First-principles data

Calculations on a (01-12)-oriented surface of ilmenite-type sodium bismuthate with HSE06, as a correction to r2SCAN+rVV10 yield an ionisation energy by HSE06 of 8.11 eV and an electron affinity by HSE06 of 5.42 eV.
With r2SCAN0, we obtain for Ba3Mg8Sb(PO4)8 (P-1) (remark: the magnetic order is undecided) a net moment of 0.0 μB per atom.
With HSE06, we obtain for CdInSbTe (Pmn21) a theoretical least direct gap of 0.86 eV and a theoretical band gap with spin-orbit coupling of 0.64 eV.
Calculations on Sr4GeN4 (P21/c, no. 14) with r2SCAN yield a density of 4.83 g/cm³, an energy above competing phases of -6 meV/atom and a cohesive energy of 4.15 eV/atom.
Calculations on AgGdBaTe3 (Cmcm, no. 63) with HSE06 yield a theoretical least direct gap of 1.66 eV.
With r2SCAN, we obtain for Mn6NdGe6 (Amm2, no. 38) a density of 7.18 g/cm³, an energy above competing phases of 78 meV/atom and a states at Fermi level of 0.42 per eV per atom.
With r2SCAN, we obtain for a neutral N monovacancy (V(N)) in Hf4ON (P21/c, no. 14) a change of the net moment by a vacancy of 0.00 μB.
With r2SCAN, we obtain for MoZrGe (Pnma, no. 62) a density of 8.23 g/cm³, an energy above competing phases of -32 meV/atom, a cohesive energy of 5.71 eV/atom and a states at Fermi level of 0.40 per eV per atom.
Calculations on Ba2CdS3 (Pnma) with r2SCAN+rVV10 yield an electrons' distance to the next band at their edge of 0.10 eV, a holes' least distance to the next band, among the states near their edge of 0.00 eV, a hole mass in the lightest direction of 0.89 mₑ, a hole mass in the heaviest direction of 3.58 mₑ, a distance from the holes' edge to the other spin's of 0.00 eV and a holes' distance to the next band at their edge of 0.06 eV.
Calculations on the (111) surface of Mn3Co4Ge6 (Cmm2) with r2SCAN yield a surface energy of 1.3 J/m².
Calculations on NbSeS (P-3m1, no. 164) with r2SCAN+rVV10 yield an energy of formation of -1.1 eV per atom.
Calculations on Cu16FeIn7O32 (C2) with r2SCAN+U yield a density of 6.92 g/cm³ and an energy above competing phases of 44 meV/atom.
Calculations on a He interstitial defect (He(i)) in Ag3Mg5 (I4/mcm, no. 140) with r2SCAN yield a change of the cell's net moment with one He atom added of 0.00 μB.
With r2SCAN, we obtain for a native N interstitial (N(i)) in Ti6ZnN4 (Cmcm, no. 63) a binding energy of one added N atom of 1.00 eV, a volume that one added N atom takes up of 8.7 Å³ and a change of the cell's net moment with one N atom added of 0.00 μB.
Calculations on the (011) surface of NiAuIn (Imma) with r2SCAN (remark: on (011), next to Ni) yield a barrier to splitting adsorbed H2 in r2SCAN of 0.11 eV and a transition-state energy for splitting H2 in r2SCAN of -0.12 eV.
Calculations on a Zn interstitial defect (Zn(i)) in Ti8GaN4 (I4/m, no. 87) with r2SCAN yield a voltage for one added Zn atom of -1.13 V, a volume that one added Zn atom takes up of 14.1 Å³ and a change of the cell's net moment with one Zn atom added of 0.00 μB.